Computed values

* bare (100)-oriented TiN relative to amorphous Si3N4 with surface group densities of 4.3 nm⁻² for NH2 and 4.3 nm⁻² for NH, initial uptake of (1-ethyl-1,4-cyclohexadiene)(ethylbenzene)ruthenium after the inhibitor butanal (100 Pa; a full layer wherever it stays), under 10 Pa of precursor: transition-state theory on r2SCAN+rVV10 (no better than guessing on published processes) (remark: this method missed its lab check on sticking probabilities; first steps on ideal surfaces, not a film's selectivity; one patch of a glass that a learned potential made; the limits are for a further step that takes 1 s or no time; the slab has a lower form; this approach missed its lab check on selectivity; uptake on Si3N4 is rough; uptake on TiN(100) may be too low) lower limit of the base-10 logarithm of the rate of uptake on TiN(100) relative to that on Si3N4 at 150 °C -43.4, upper limit of log10 of the uptake rate on TiN(100) over that on Si3N4 at 150 °C -41.2